Calculated properties

Calculations on lithium metaborate (P-4m2) with r2SCAN meta-GGA yield a volumetric mass density of 2.94 g/cc and a cohesive energy per atom of 5.76 eV/atom. In experiments on LiBO2 (P21/c), the density is 2.18 g/cm³.
With r2SCAN+rVV10, we obtain for InSbS (Pnma) a volumetric mass density of 5.25 g/cc, a formation energy ΔEcp relative to the most competing phases of 49 meV atom⁻¹ and a cohesive energy per atom of 3.28 eV/atom.
Calculations on AlGe2Si2As (Pmn21) with r2SCAN+rVV10 yield a volumetric mass density of 3.87 g/cc, a formation energy ΔEcp relative to the most competing phases of 34 meV atom⁻¹ and a cohesive energy per atom of 4.26 eV/atom.
With r2SCAN+rVV10, we obtain for Tl2HfF6 (P-3m1) a volumetric mass density of 7.80 g/cc and a cohesive energy per atom of 5.04 eV/atom.
Calculations on ScHf3Be4Ge4 (P-6m2) with DFT (PBEsol) yield a volumetric mass density of 8.62 g/cc, a formation energy ΔEcp relative to the most competing phases of -5 meV atom⁻¹ and a N(EF) of 0.23 per eV per atom.
Calculations on Y2GaSi2 (Immm) with r2SCAN meta-GGA yield a volumetric mass density of 4.93 g/cc, a formation energy ΔEcp relative to the most competing phases of 49 meV atom⁻¹, a cohesive energy per atom of 4.83 eV/atom and a N(EF) of 0.45 per eV per atom.
With r2SCAN+rVV10, we obtain for selenium dioxide (R-3) a volumetric mass density of 4.20 g/cc and a cohesive energy per atom of 3.51 eV/atom. In experiments on SeO2 (downeyite, P42/mbc), the density is 4.161 g/cm³ (X-ray).
Calculations on GaGe2SbTe6 (P-31c) with r2SCAN+rVV10 yield a volumetric mass density of 5.90 g/cc, a formation energy ΔEcp relative to the most competing phases of 30 meV atom⁻¹ and a cohesive energy per atom of 3.03 eV/atom.
With r2SCAN meta-GGA, we obtain for KGeNbO5 (P2_1/c) a volumetric mass density of 4.27 g/cc, a formation energy ΔEcp relative to the most competing phases of 19 meV atom⁻¹ and a cohesive energy per atom of 5.57 eV/atom.
With r2SCAN meta-GGA, we obtain for NaLa3O4 (Pm-3m) a volumetric mass density of 6.43 g/cc, a formation energy ΔEcp relative to the most competing phases of 138 meV atom⁻¹, a cohesive energy per atom of 5.96 eV/atom and a N(EF) of 0.24 per eV per atom.
Calculations on Zn7O6S (P2_1) with r2SCAN meta-GGA yield a volumetric mass density of 5.48 g/cc, a formation energy ΔEcp relative to the most competing phases of 32 meV atom⁻¹ and a cohesive energy per atom of 3.68 eV/atom.
With r2SCAN meta-GGA, we obtain for Sc8Co7Rh (Pm-3m) a volumetric mass density of 5.81 g/cc, a formation energy ΔEcp relative to the most competing phases of 2 meV atom⁻¹, a cohesive energy per atom of 4.81 eV/atom and a N(EF) of 0.26 per eV per atom.
Calculations on AgTaO3 (R-3c) with MS2 yield a volumetric mass density of 9.30 g/cc. Experimentally, AgTaO3 (perovskite type) has a density of 9.244 g/cm³ (X-ray cell volume).
Calculations on GeSi8As7 (P2/m) with r2SCAN meta-GGA yield a volumetric mass density of 3.50 g/cc, a formation energy ΔEcp relative to the most competing phases of 28 meV atom⁻¹ and a cohesive energy per atom of 3.91 eV/atom.
Calculations on MgTiNb2O8 (P2) (nonmagnetic calculation) with r2SCAN meta-GGA yield a volumetric mass density of 4.87 g/cc and a cohesive energy per atom of 6.54 eV/atom.
With revTPSS, we obtain for Pt2ZnGa2Ge (Pnma) a volumetric mass density of 10.74 g/cc and a N(EF) of 0.38 per eV per atom.
Calculations on LiAl3H (P4/nmm) with r2SCAN meta-GGA yield a volumetric mass density of 2.18 g/cc, a formation energy ΔEcp relative to the most competing phases of 109 meV atom⁻¹ and a N(EF) of 0.24 per eV per atom.
With r2SCAN meta-GGA, we obtain for B32 LiZn a volumetric mass density of 4.24 g/cc, a formation energy ΔEcp relative to the most competing phases of -21 meV atom⁻¹, a cohesive energy per atom of 1.73 eV/atom and a N(EF) of 0.29 per eV per atom.
Calculations on beta-KSiH3 (Pnma) with r2SCAN meta-GGA yield a volumetric mass density of 1.47 g/cc, a formation energy ΔEcp relative to the most competing phases of 40 meV atom⁻¹ and a cohesive energy per atom of 2.69 eV/atom.
Calculations on Sn4Sb2Te (R-3m) with optB86b-vdW yield a volumetric mass density of 6.62 g/cc, a formation energy ΔEcp relative to the most competing phases of 12 meV atom⁻¹ and a N(EF) of 0.24 per eV per atom.
With r2SCAN meta-GGA, we obtain for phosphorus oxynitride (P4_1) a volumetric mass density of 2.75 g/cc, a formation energy ΔEcp relative to the most competing phases of 15 meV atom⁻¹ and a cohesive energy per atom of 4.94 eV/atom.
Calculations on InSnO2 (I4mm) with r2SCAN meta-GGA yield a volumetric mass density of 5.31 g/cc, a formation energy ΔEcp relative to the most competing phases of 313 meV atom⁻¹, a cohesive energy per atom of 4.00 eV/atom and a N(EF) of 0.48 per eV per atom.
With r2SCAN meta-GGA, we obtain for Ba2C3 (C2/m) a volumetric mass density of 4.96 g/cc, a formation energy ΔEcp relative to the most competing phases of 37 meV atom⁻¹ and a cohesive energy per atom of 5.48 eV/atom.
Calculations on ZnNiPt2O6 (Cmmm) with r2SCAN+U yield a volumetric mass density of 9.55 g/cc and a formation energy ΔEcp relative to the most competing phases of 51 meV atom⁻¹.